First-principles data

crystal & system & functional & result \\
\hline
transition state of the gas-phase protolysis MoH(CH3O)Cp2 + CH3OH → Mo(CH3O)2Cp2 + H2 & singlet path & ωB97X-D3(BJ) & Mo-H distance (breaking bond) 1.88 Å; bond order (Mayer) of the Mo–H bond undergoing cleavage 0.50; H-O distance (breaking bond) 1.25 Å; bond order (Mayer) of the H–O bond undergoing cleavage 0.38; Mo-O distance (forming bond) 2.09 Å; Mo–O Mayer bond order (forming bond) 0.45 \\
the gas-phase ligand exchange Mo((CH3)3CN)2Cl2 + BH3 → MoH((CH3)3CN)2Cl + BH2Cl & - & ωB97X-D3(BJ) & r_Mo–H (new bond in product 1) 1.70 Å; MBO of the newly formed Mo–H bond in product 1 0.88; Mo Hirshfeld charge (first product) 0.64 e \\